Calculated properties

[HSE] Ta₇Mo intermetallic [#166]: density of states within about 0.4 eV of the Fermi energy = 0.896 states/eV per atom
[rVV10] molybdenum rhenium tin sulfide MoReSn₂S₈ [#1], antimony on the tin site (SbSn) (site 1 of 2), 1 out of 6: energy of substitution = 0.52 eV
[MS2] cadmium mercury selenide Cd₃HgSe₄ [#38]: harmonic mean of the directional hole effective masses = 0.116 m₀
[mBEEF] Co3Si2 [P-3m1]: density of states within about 0.4 eV of the Fermi energy = 0.351 states/eV per atom